First-principles data

r²SCAN-D4//ωB97X-D3(BJ) predicts that gaseous NbF4(NEtMe) (name: (ethylmethylamido)tetrafluoroniobium) (remark: not checked against measurements) has a first vertical ionization energy of 9.60 eV, a vertical electron affinity (VEA) of 0.55 eV, an EA (adiabatic) of 1.32 eV and an anion VDE of 1.77 eV.